With rev-vdW-DF2 on r2SCAN+rVV10 geometries, we obtain for one HF molecule in amorphous SiO2 containing one OH for every six silicon atoms (simulated as Si36O75H6) (at one cell's bottleneck, in a ring of 9 Si and 9 O atoms, centred 2.17 Å from the nearest atom of the undisturbed glass, closest contact H to O 1.73 Å) (remark: not checked against measurements; the glass is a bond-switching model) a barrier to permeation (highest point of the easiest path through the glass, relative to the free gas) of -0.02 eV and a barrier to diffusion (highest point of the easiest path through the glass, relative to the lowest site) of 0.59 eV.
With rev-vdW-DF2 on r2SCAN+rVV10 geometries, we obtain for one Kr atom in amorphous sp²-BN (at one cell's bottleneck, in a ring of 9 B and 9 N atoms, centred 2.07 Å from the nearest atom of the undisturbed glass, closest contact Kr to N 2.60 Å) (remark: not checked against measurements; the glass is a bond-switching model; bonds of the glass change) a barrier to permeation (highest point of the easiest path through the glass, relative to the free gas) of 2.03 eV and a barrier to diffusion (highest point of the easiest path through the glass, relative to the lowest site) of 1.95 eV.